Simulation summary

DFT (r2SCAN) predicts that CdCoIO6 in #149 has a mean Cd Bader volume of 14.3 Å3, a mean Co Bader volume of 7.1 Å3, a mean I Bader volume of 8.7 Å3 and a mean O Bader volume of 12.5 Å3.
DFT (r2SCAN) gives Pd3Be in #63 a mean Pd Bader volume of 16.7 Å3 and a mean Be Bader volume of 2.2 Å3.
DFT (r2SCAN) predicts that Rb3NdAc2O6 in #12 has a mean Rb Bader volume of 25.9 Å3, a mean Nd Bader volume of 17.7 Å3, a mean Ac Bader volume of 22.7 Å3 and a mean O Bader volume of 17.6 Å3.
DFT (r2SCAN) gives Zr2Ti3Rh in R-3m a mean Zr Bader volume of 19.1 Å3, a mean Ti Bader volume of 14.9 Å3 and a mean Rh Bader volume of 27.1 Å3.
r2SCAN+rVV10 gives Y6PdTe2 in #62 a mean Y Bader volume of 22.8 Å3, a mean Pd Bader volume of 37.8 Å3 and a mean Te Bader volume of 39.4 Å3.
DFT (r2SCAN) gives Hf2Zn2Ga in #12 a mean Hf Bader volume of 16.2 Å3, a mean Zn Bader volume of 17.7 Å3 and a mean Ga Bader volume of 18.6 Å3.
r2SCAN+U gives K2MoF6 in #164 a mean K Bader volume of 18.7 Å3, a mean Mo Bader volume of 10.2 Å3 and a mean F Bader volume of 14.7 Å3.
DFT (r2SCAN) gives MgTa2Pd9 in I4/mmm a mean Mg Bader volume of 5.5 Å3, a mean Ta Bader volume of 12.9 Å3 and a mean Pd Bader volume of 16.9 Å3.
DFT (r2SCAN) predicts that Pt9Zn2In in #123 has a mean Pt Bader volume of 16.8 Å3, a mean Zn Bader volume of 9.8 Å3 and a mean In Bader volume of 12.6 Å3.
DFT (r2SCAN) predicts that YTaRu2 in #123 has a mean Y Bader volume of 14.1 Å3, a mean Ta Bader volume of 13.6 Å3 and a mean Ru Bader volume of 21.3 Å3.
DFT (r2SCAN) predicts that Ba2MgGa2P4 in #12 has a mean Ba Bader volume of 26.9 Å3, a mean Mg Bader volume of 6.6 Å3, a mean Ga Bader volume of 14.6 Å3 and a mean P Bader volume of 31.2 Å3.
DFT (r2SCAN) predicts that SrCa4Ir in Immm has a mean Sr Bader volume of 40.3 Å3, a mean Ca Bader volume of 31.4 Å3 and a mean Ir Bader volume of 64.3 Å3.
DFT (r2SCAN) gives MgPtCuAl in F-43m a mean Mg Bader volume of 5.0 Å3, a mean Pt Bader volume of 29.1 Å3, a mean Cu Bader volume of 16.0 Å3 and a mean Al Bader volume of 7.3 Å3.
r2SCAN+rVV10 predicts that NaAg2TcF8 in #10 has a mean Na Bader volume of 8.7 Å3, a mean Ag Bader volume of 17.4 Å3, a mean Tc Bader volume of 10.4 Å3 and a mean F Bader volume of 14.4 Å3.
r2SCAN+rVV10 gives LaY2Sb3 in #164 a mean La Bader volume of 23.9 Å3, a mean Y Bader volume of 17.1 Å3 and a mean Sb Bader volume of 43.1 Å3.
DFT (r2SCAN) predicts that KAgF4 in #140 has a mean K Bader volume of 18.5 Å3, a mean Ag Bader volume of 15.0 Å3 and a mean F Bader volume of 15.9 Å3.